Simulation summary

When the reaction Ir(EtCp)(cod)* → Ir(cyclo[C(CHCH3)CHCHCHCH])(cod)* + H* on Ir(211) precovered with 7.7 O per nm² (1.82 nm² cell, cod: 1,5-cyclooctadiene) is calculated with harmonic transition-state theory on r2SCAN+rVV10//rev-vdW-DF2 (remark: the same calculation in rev-vdW-DF2 missed its lab check on clean surfaces' barriers; may be too fast, as any rise to the separated fragments isn't counted), the log10 k_fwd (s⁻¹) at 200 °C is -0.1, the log10 k_fwd (s⁻¹) at 300 °C is 2.2 and the log10 k_fwd (s⁻¹) at 400 °C is 3.8.
When the reaction Ru(dmpd)2* → Ru(CH3C(CH2)CHC(CH2)CH2)(dmpd)* + H* on Ru(10-15) precovered with 1.2 dmpd per nm² (1.69 nm² cell, dmpd: 2,4-dimethylpentadienyl) is calculated with harmonic transition-state theory on rev-vdW-DF2 (remark: this method missed its lab check on clean surfaces' barriers; an adsorbed state may be short-lived; may be too fast, as any rise to the separated fragments isn't counted), the log10 k_fwd (s⁻¹) at 200 °C is 10.8, the log10 k_fwd (s⁻¹) at 300 °C is 11.1 and the log10 k_fwd (s⁻¹) at 400 °C is 11.3.
When the reaction NH3* + O* → NH2* + OH* on Rh(100) is calculated with harmonic transition-state theory on optB88-vdW//rev-vdW-DF2 (remark: the same calculation in rev-vdW-DF2 missed its lab check on barriers; the barrier may be too low, as DFT didn't follow the whole path), the log10 of the forward rate constant in s⁻¹ at 200 °C, per site at unit coverages is 6.7, the log10 of the forward rate constant in s⁻¹ at 300 °C, per site at unit coverages is 7.4, the log10 of the forward rate constant in s⁻¹ at 400 °C, per site at unit coverages is 8.0 and the log10 of the reverse rate constant in s⁻¹ at 300 °C, per site at unit coverages is 7.1.